First-principles data

crystal & case & functional & remark & result \\
\hline
clean (0001) surface of ruthenium & bis(ethylcyclopentadienyl)ruthenium adsorbed on a full inhibitor layer of benzotriazole (bound by benzotriazole → C6H5N3*; 1.9 per nm²), less one molecule per cell,, 1.57 nm² supercell & transition-state theory on r2SCAN+rVV10 & not checked against measurements; with estimated vibrations & kB T² d ln k_des/dT for molecular desorption at 250 °C 1.66 eV; log10 of the pre-exponential factor for molecular desorption in s⁻¹ at 250 °C 18.5; log10 of the molecular desorption rate constant in s⁻¹ at 150 °C -1.3; log10 of the molecular desorption rate constant in s⁻¹ at 250 °C 2.5; log10 of the molecular desorption rate constant in s⁻¹ at 350 °C 5.0 \\
a-InGaZnO (In:Ga:Zn = 4:2:3) & Zn atom (bonded to 3 O; to 4 O without the defect; 3.77 Å from the defect) at an O vacancy holding one H (charge -1; as H on metal; the missing O was bonded to 1 In, 1 Ga and 1 Zn; nearest metals Zn at 1.8 Å, In at 1.8 Å, In at 2.8 Å, In at 2.9 Å and Ga at 3.1 Å) & DFT-r2SCAN & such values missed their lab check; a learned potential made the glass; metals trap two of the electrons, and in HSE06 such forms are almost never as stable as charge +1 & ⁶⁷Zn quadrupolar coupling constant C_Q 47.4 MHz; electric-field-gradient (EFG) asymmetry η 0.69 \\